When a (110) slab of intermetallic MnFe2Ga (Fm-3m) (7.9 Å film) is calculated with DFT (r2SCAN) (remark: not the ground state; doubtful: it includes the strain energy of another functional's geometry), the surface energy σ is 1.7 J/m². When a (100) slab of intermetallic Zr8Cu (I4/mmm) (14.2 Å film) is calculated with DFT-PBEsol, the surface energy σ is 1.9 J/m². We ran HSE12s on the (10-10) surface of PdNiGe (P-62m) (5.4 Å film) (remark: doubtful: it includes the strain energy of another functional's geometry) and found that its surface energy σ is 1.6 J/m². When a (110) slab of intermetallic WRh8 (I4/mmm) (11.4 Å film) is calculated with DFT-PBEsol, the surface energy σ is 2.7 J/m². When a (010) slab of double perovskite Sr2InReO6 (11.5 Å film) is calculated with hybrid DFT (HSE06), the surface energy σ is 1.2 J/m². We ran DFT-PBEsol on a (110) slab of PbCO2Cl (C2/m) (16.6 Å film) and found that its surface energy σ is 0.2 J/m². When a (010) slab of intermetallic Y6In5Ga (Cmmm) (15.6 Å film) is calculated with DFT-PBEsol, the surface energy σ is 1.0 J/m². When the (100) surface of SrTaIr2Al (I-4m2) (4.2 Å film) is calculated with vdW-DF-cx (remark: doubtful: it includes the strain energy of another functional's geometry), the surface energy σ is 1.9 J/m².